Computed values

[HSE06 (relaxed in HSE06)] interstitial O in amorphous InGaZnO4 of low density (5.24 g/cm³), at a site where it rests at charge 0 as a peroxide ion, with O bonded to In at 2.18 Å, In at 2.21 Å, and O bonded to Ga at 1.96 Å, In at 2.22 Å, Fermi level at the conduction band minimum, against ½O2 (remark: a learned potential made the glass; not checked against measurements, and a related check on crystals missed; one site in one model; a lower form of another sort isn't counted): energy required to form the defect in charge state -1 = -0.26 eV
[r²SCAN-D4//ωB97X-D3(BJ)] gas-phase dissociative electron attachment e⁻ + SiCl2(SMe) → SiCl(SMe)⁻ + Cl (remark: not checked against measurements): E_th (thermochemical, 0 K) = 2.05 eV
[r²SCAN+rVV10] bare Si(001) slab with the (2×1) reconstruction, band of the Si-H stretch of SiH bonded to three Si (one mode per cell) at the reacting site after the step SiHCl3(g) → SiCl3* + H* (at the two atoms of one dimer (bare Si and bare Si)), cell area 2.4 nm² (remark: the product may have lower forms): mean bond distance of the stretching bonds = 1.491 angstrom, Cartesian interatomic force constant along the bond = 16.3 eV/Å²
[r²SCAN on HSE06 geometries] wurtzite ZnO (P63mc), silver-for-zinc substitution, charge +1, spin 1, about Cs symmetry, nucleus: Ag with 4 O at 2.08 to 2.13 Å, part of the defect and with the most spin (remark: transition-metal guests' couplings missed their lab check; the orbital term is left out, and may be large): isotropic hyperfine coupling constant of ¹⁰⁷Ag = 55.3 MHz, b(¹⁰⁷Ag) (A∥ = a + 2b) = -3.72 MHz
[transition-state theory on r²SCAN+rVV10] amorphous Al2O3 with 7.2 OH per nm², reaction [C6H6N]* + Mo(CO)6 → [C6H6N]Mo(CO)5* + CO at a full inhibitor layer of aniline (bound by aniline + OH* → C6H6N* + H2O; 4.5 per nm²), 1.11 nm² cell, gas at 10 Pa (remark: not checked against measurements; from a constrained structure, not a true saddle; one patch of a glass that a learned potential made; the slab has a lower form; with estimated vibrations): Arrhenius activation energy for reaction from the adsorbed state (250 °C) = 6.13 eV, base-10 logarithm of the Arrhenius A factor for reaction from the adsorbed precursor state in s⁻¹ at 250 °C = 12.3, log10 of the forward rate constant from the adsorbed state (s⁻¹) at 250 °C = -46.8, log10 of the reactive uptake coefficient at 250 °C = -60.9
[RPBE//rev-vdW-DF2] the reaction CCHCHCHCHCC* + O* → CCHCHCCHCC* + OH* on Ru(10-15) (remark: the barrier may be far too high, as the path may not begin at the reactant's lowest pose): activation barrier with respect to the separately adsorbed reactants = 2.00 eV
[rev-vdW-DF2] orthorhombic NiSi(001) surface (Pnma), outer planes as cut: Si/Si/Ni/Ni at depths of 0.0/0.9/1.5/2.2 Å, axes: 5.2 × 3.4 × 5.6 Å (remark: not checked against measurements): electron work function = 4.95 eV [experiment: NiSi (Pnma): work function 4.82 eV]
[ωB97M-V//ωB97X-D3(BJ)] electron-impact dissociative attachment of CHF2CF2CHF2 gas forming CHF2CF2CF2 and H⁻, parent molecule: 1,1,2,2,3,3-hexafluoropropane (remark: not checked against measurements): E_th (thermochemical, 0 K) = 3.59 eV